According to RPBE, B1 aluminium nitride has a shear modulus (Hill average) of 206.4 GPa, a Young's modulus (Hill average) of 482.5 GPa, an elastic constant C11 of 401.0 GPa, an elastic constant C12 of 163.5 GPa, an elastic constant C44 of 298.9 GPa and a Poisson's ratio (Hill average) of 0.169. In the lab, AlN (P63mc) shows a shear modulus of 126 GPa (ceramic, hot-pressed) and a Poisson's ratio of 0.25 (ceramic, hot-pressed). In the lab, AlN (hexagonal, P63mc) shows a Young's modulus of 350 GPa (ceramic, approximate).